DFT results

DFT-r2SCAN gives Cu2PuO10P2 [C2/m, monoclinic] an electron DOS mass m_de of 12 m_0, a conduction band effective density of states N_c at 300 K of 1.1e+21 per cm³, an E(next same-spin CB) − E(lowest CB) of 0.12 eV, an effective mass of holes of 4.2 m_0, a density-of-states mass m_d* for holes of 5.8 m_0 and a hole effective density of states (Nv) at 300 K of 3.5e+20 per cm³.
r²SCAN+rVV10 gives CdCs3Br5 [I4/mcm, tetragonal] an electron DOS mass m_de of 0.49 m_0, a conduction band effective density of states N_c at 300 K of 8.6e+18 per cm³, an energy offset of the second conduction band from the first of 0.78 eV, an effective mass of holes of 5.1 m_0, a density-of-states mass m_d* for holes of 15 m_0 and a hole effective density of states (Nv) at 300 K of 1.4e+21 per cm³.
r²SCAN+rVV10 gives SnAuYTe3 [P21/m, monoclinic] an electron DOS mass m_de of 0.80 m_0, a conduction band effective density of states N_c at 300 K of 1.8e+19 per cm³, an energy offset of the second conduction band from the first of 0.44 eV, an effective mass of holes of 0.34 m_0, a density-of-states mass m_d* for holes of 1.3 m_0 and a hole effective density of states (Nv) at 300 K of 3.9e+19 per cm³.
r²SCAN+rVV10 predicts that RaSbO2At [Cmcm] has an electron DOS mass m_de of 1.1 m_0, a conduction band effective density of states N_c at 300 K of 3e+19 per cm³, an energy offset of the second conduction band from the first of 0.89 eV, an effective mass of holes of 2.7 m_0, a density-of-states mass m_d* for holes of 4.7 m_0 and a hole effective density of states (Nv) at 300 K of 2.6e+20 per cm³.
DFT-r2SCAN gives YKP2O6 [C2/c, monoclinic] an electron DOS mass m_de of 1.2 m_0, a conduction band effective density of states N_c at 300 K of 3.2e+19 per cm³, an energy offset of the second conduction band from the first of 0.52 eV, an effective mass of holes of 4.0 m_0, a density-of-states mass m_d* for holes of 5.8 m_0 and a hole effective density of states (Nv) at 300 K of 3.5e+20 per cm³.
DFT-r2SCAN predicts that ZrPbAg2F8 [Pmmm, orthorhombic] has an electron DOS mass m_de of 1.6 m_0, a conduction band effective density of states N_c at 300 K of 5.2e+19 per cm³, an energy offset of the second conduction band from the first of 0.30 eV, an effective mass of holes of 19 m_0, a density-of-states mass m_d* for holes of 19 m_0 and a hole effective density of states (Nv) at 300 K of 2.1e+21 per cm³.
r²SCAN+U predicts that CrNiO3 [P-1, triclinic] has an electron DOS mass m_de of 6.8 m_0, a conduction band effective density of states N_c at 300 K of 4.4e+20 per cm³, an E(next same-spin CB) − E(lowest CB) of 0.02 eV, an effective mass of holes of 2.0 m_0, a density-of-states mass m_d* for holes of 3.3 m_0 and a hole effective density of states (Nv) at 300 K of 1.5e+20 per cm³.
r²SCAN+U predicts that MgNiTiO9P2 [Pnma, orthorhombic] has an electron DOS mass m_de of 15 m_0, a conduction band effective density of states N_c at 300 K of 1.4e+21 per cm³, an E(next same-spin CB) − E(lowest CB) of 0.00 eV, an opposite-spin CB edge relative to the overall CB minimum of 0.02 eV, an effective mass of holes of 5.5 m_0 and a density-of-states mass m_d* for holes of 4.9 m_0.
DFT-r2SCAN predicts that AlMgNaCl6 [P-31c, trigonal] has an electron DOS mass m_de of 0.51 m_0, a conduction band effective density of states N_c at 300 K of 9e+18 per cm³, an energy offset of the second conduction band from the first of 0.37 eV, an effective mass of holes of 4.7 m_0, a density-of-states mass m_d* for holes of 9.4 m_0 and a hole effective density of states (Nv) at 300 K of 7.3e+20 per cm³.
r²SCAN+rVV10 gives Be(NO3)2·4H2O [I-42d, tetragonal] an electron DOS mass m_de of 10 m_0, a conduction band effective density of states N_c at 300 K of 8.5e+20 per cm³, an energy offset of the second conduction band from the first of 0.00 eV, an effective mass of holes of 12 m_0, a density-of-states mass m_d* for holes of 8.8 m_0 and a hole effective density of states (Nv) at 300 K of 6.5e+20 per cm³.
DFT-r2SCAN gives HfCa6O8 [Fm-3m, cubic] an electron DOS mass m_de of 1.7 m_0, a conduction band effective density of states N_c at 300 K of 5.4e+19 per cm³, an energy offset of the second conduction band from the first of 0.00 eV, an effective mass of holes of 3.8 m_0, a density-of-states mass m_d* for holes of 8.5 m_0 and a hole effective density of states (Nv) at 300 K of 6.2e+20 per cm³.
r²SCAN+rVV10 predicts that C8H24InPSi2 [P-1, triclinic] has an electron DOS mass m_de of 0.56 m_0, a conduction band effective density of states N_c at 300 K of 1.1e+19 per cm³, an energy offset of the second conduction band from the first of 0.19 eV, an effective mass of holes of 17 m_0, a density-of-states mass m_d* for holes of 9.5 m_0 and a hole effective density of states (Nv) at 300 K of 7.4e+20 per cm³.